first transition state in the aqueous cleavage of the Si-As bond of SiH2(OH)-AsH2 (a cluster model of arsenic-doped silicon) by acid hydrolysis with H3O⁺, 3 further explicit waters, etchant at 1 mol/L, associative path; at this point: 2 H transfers by ωB97M-V/SMD//B3LYP-D4 -> Si-As WBO (bond to leaving group) 0.87, IAO-derived charge of the silicon center 1.03 e, IAO partial charge of the leaving arsenic atom 0.22 e
third transition state in the aqueous cleavage of the Si-As bond of SiH2(OH)-AsH2 (a cluster model of arsenic-doped silicon) by acid hydrolysis with H3O⁺, 3 further explicit waters, etchant at 1 mol/L, associative path; at this point: Si-As breaks and H transfer by ωB97M-V/SMD//B3LYP-D4 (remark: the vibrations don't confirm a saddle) -> Si-As WBO (bond to leaving group) 0.56, IAO-derived charge of the silicon center 1.18 e, IAO partial charge of the leaving arsenic atom 0.35 e